Simulation summary

AlGa3Sb3As in Pm
functional: SevenNet-l3i5 (machine-learned potential)
transverse speed of sound in a polycrystal: 1.984 km/s
elastic Debye temperature: 216.4 K